DFT results

At the hybrid DFT (HSE06) level, GaC3NH12 (R3m) shows a calculated E_g of 6.9 eV. At the r²SCAN+rVV10 level, the thallium copper telluride TlCu₂Te₂ (I4/mmm, tetragonal) shows a net magnetization of 0.0 μ_B/atom. According to r²SCAN+rVV10, the lanthanum oxide La₄O (Pm-3m, cubic) has a net magnetization of 0.1 μ_B/atom. According to DFT (r2SCAN), the cadmium beryllium selenide CdBeSe₂ (Pna2₁, orthorhombic) has a cell volume per atom of 22 Å^3/atom. At the r²SCAN+rVV10 level, the Y-Cd compound YCd₄ (I4/m, tetragonal) shows a cell volume per atom of 23 Å^3/atom. According to DFT (r2SCAN), Cd2GeSiAs4 (I-4) has a rigidity modulus of 33 GPa and a Young's modulus of elasticity of 84 GPa. At the r²SCAN+rVV10 level, the (100) surface of HgCd2Te3 (Imm2) shows a specific surface energy of 0.3 J m⁻². At the DFT (r2SCAN) level, SrMgCr(PO₄)₂ (P-1, triclinic) shows a net magnetization of 0.0 μ_B/atom. At the Meep, on r²SCAN level, the Pt-Cu compound Pt₂Cu (P-3m1, trigonal) shows a wire grid polarizer contrast ratio at 365 nm of 23.4 dB and a transmittance of the wire-grid polariser at a wavelength of 365 nm of 67 %. According to DFT (r2SCAN), the calcium tantalum boride CaTaB₄ (P6/mmm, hexagonal) has a middle principal plasma frequency normalised by the highest of 1, a solar absorption efficiency of a flat surface of 50 %, a visible light transmittance of a film 10 nm thick of 27 %, a −ε′/ε″ (633 nm) of 0.00, a power reflection coefficient at 633 nm of 53 % and a polarization contrast in reflectance at 633 nm of 6 points. At the r²SCAN, from the optical spectrum level, the scandium zirconium nitride Sc₂ZrN₃ (C2/m, monoclinic) shows a plasma frequency of the Drude term of 5.63 eV. At the DFT (r2SCAN) level, the tantalum silicide Ta₂Si (I4/mcm, tetragonal) shows a bulk modulus B_0 of 229 GPa. When Pb5Sb8S17 (C2/c) is measured, the density is 5.56 g/cm³ (plagionite). At the r²SCAN+rVV10 level, Pb5Sb8S17 (C2/c) shows a theoretical density of 5.50 g/cm3, a ΔE vs. competing phases of 0 meV/atom and a cohesive energy of 3.45 eV/atom. At the Boltzmann equation in PET-MAD, on a structure that the potential relaxed and DFT didn't level, rock-salt BaPo (temperature: 300) shows a κ_C/(κ_P + κ_C) at 300 K (phonon BTE, ML potential) of 0.97 %, a relative weight of the four-phonon channel in the scattering of phonons that carry heat, from MLIP-based Boltzmann transport at 300 K of 16.2 %, a thermal-conductivity-weighted median phonon mean free path at 300 K from the BTE with a machine-learning interatomic potential of 27.7 nm, a κ_ph(300 K) along a from Boltzmann transport with a machine-learned force field of 5.48 W m⁻¹ K⁻¹, a lattice contribution to the thermal conductivity along b at 300 K (Boltzmann transport, ML interatomic potential) of 5.48 W m⁻¹ K⁻¹ and a κ_L,c(300 K) from MLIP + phonon BTE of 5.48 W m⁻¹ K⁻¹. According to HSE06+D3, CdZnTeSe (R3m, rhombohedral) has a cell volume per atom of 28 Å^3/atom. At the HSE06+D3 level, InGaAsP (R3m, rhombohedral) shows a cell volume per atom of 23 Å^3/atom.